{"formula": "S at the asymmetric 61.9° grain boundary (1 -5 5)/(-7 -1 1) (Σ17) in fluorite CoSi2", "case": "lowest arrangement found, 3.96 solute atoms per nm²", "xc": "RPBE", "remark": "not checked against measurements; the solute changed the boundary's structure; counted from an added atom in the bulk, though it's lower there on a host's site", "segregation energy from an interstitial site in bulk CoSi2 (negative if bound) (mean per solute atom) [eV]": -1.27}